Simulation summary

Crystal, Space group, Case, Method, Remark, Result
SnGe3, R3m, "neutral Ge vacancy (site 4 of 6), 32-atom cell", r2SCAN+rVV10, -, D(E) averaged from about 0.4 eV below to about 0.4 eV above EF 0.177 states/eV per atom
CdZnSiO4, Cm, "Au substituting for Zn (3-fold site), 1 in 4", DFT (r2SCAN), -, energy of substitution 4.56 eV
Sn2PtS6, C2/m, "sheet, 2 layers", r2SCAN+rVV10, -, theoretical smallest direct gap 1.978 eV
Mg5CuZn4, P4/mmm, "neutral Mg-on-Zn antisite (14-fold site), 40-atom cell, from the pure elements", MACE-MPA-0 (machine-learned potential), -, E_f 0.35 eV
La₂CoAlO₆, "R3̄, rhombohedral", "(112̄0) slab, 8.0 Å thick", EV93, -, theoretical Eg 0.57 eV
MgZnTe₂, "Pna2₁, orthorhombic", "(0 1 0) slab, 8.9 Å thick", DFT (r2SCAN), -, electron affinity 2.98 eV
MgHgI₂, "R3̄m, rhombohedral", "(112̄0) slab, 8.2 Å thick", DFT (PBEsol), "doubtful: the cells may differ in a second way, such as a distortion that only some of them made, so their differences needn't come from the stated change", electron affinity 3.23 eV
Zr2N2Te, P63/mmc, -, DFT (r2SCAN), -, unit cell dimension a 3.705 Å; c-axis length 14.09 Å
CaN₆, "Fddd, orthorhombic", "As on the N site (As_N) (2-fold site), substituted fraction x = 1/36", PET-OMat-S (machine-learned potential), -, energy of substitution 3.46 eV
Zr₄SnPN₂, "P6̄m2, hexagonal", "(112̄0) slab, 8.3 Å thick", HSE12s, -, work function φ 3.31 eV
MnV2O4, I41/amd, "Pb substituting for V, 1 in 8", HSE12s, not the ground state, total magnetic moment per cell 33 μ_B; highest spin magnetic moment among all atomic sites 4.329 μ_B
Na₂LaTlI₆, "R3, rhombohedral", "neutral La on the Na site (La_Na) (site 2 of 2), supercell size: 30 atoms", DFT (r2SCAN), -, average outward relaxation of the first-neighbor shell around the defect 0.020 Å; largest displacement magnitude among host-lattice atoms 0.243 Å